Calculated properties

Q: What does DFT-r2SCAN give for RuRh2In3 in I4/mmm (+0.75% biaxial strain in the (001) plane)?
A: The strain component in the direction normal to (001) is -0.754 %.

Q: What does DFT-HSE06 give for tetragonal ZnAc$_2$O$_4$ in I4/mmm (+0.5% biaxial strain in the (001) plane)?
A: The strain component in the direction normal to (001) is -0.410 %.